PBE0+SOC predicts that HgAlGaSe₂ in C2/m, no. 12 (remark: doubtful: it relaxed to a cell whose proportions differ from the given one's by over 8%) has a theoretical band gap of 2.87 eV.
HSE predicts that a neutral missing Pd atom in BaPd₂Ga in Pmmn, no. 59 (cell size N_atoms = 32) has a DOS near E_F (about ±0.4 eV) of 0.335 states/eV per atom.
r²SCAN gives Sb substituting for Si in Ag2CdSiS4 in Pmn21 (1 in 4) a net μ_spin per cell of 1 Bohr magnetons and a max. atomic spin moment m_s of 0.227 Bohr magnetons.
r²SCAN gives a neutral missing Zr atom in Hf₂Zr₂Co₂In₅ in P2/m, no. 10 (33-atom cell, chemical potentials of the pure elements) a formation energy of 2.64 eV.
GGA-PBEsol predicts that the (010) surface of Sr2ScZrO6 in P21/c (11.6 Å film) has a work function φ of 6.36 eV.
HSE predicts that La₃Y₂ScO₆ in C2/m, no. 12 has a theoretical band gap of 0.00 eV.
revTPSS gives NbMoAs4 in P2/m a DOS near E_F (about ±0.4 eV) of 0.367 states/eV per atom.
r²SCAN gives a neutral missing Cd atom in CdFe₂O₄ (cadmium ferrite) in I4₁/amd, no. 141 (28-atom cell, chemical potentials of the pure elements) a formation energy of 4.12 eV.
r²SCAN predicts that a substitutional Zn impurity at the Al site in HfFePtAl in F4̄3m, no. 216 (substitution level 1/8) has a lattice constant a of 6.234 angstrom, an average distance from the dopant site to its 8 nearest neighbors of 2.727 angstrom and a ΔV_atom/V_atom of -0.181 %.
HSE predicts that a (101)-oriented film of BaSr₂In₃ (around 8 Å thick, {310} surface in the parent cubic setting, substitutional Tl on the outermost In sites) has a DOS near E_F (about ±0.2 eV) of 0.530 states/eV per atom.
TASK predicts that Au₂Sn in I4/mmm, no. 139 has a DOS near E_F (about ±0.2 eV) of 0.265 states/eV per atom and a mean Fermi velocity ⟨v_F⟩ of 11.74 10⁵ m/s.
r²SCAN predicts that Ba₂MgBi₂(100) surface in Cmc2₁, no. 36 (5.0-Å-thick slab) has an electron affinity χ of 1.50 eV.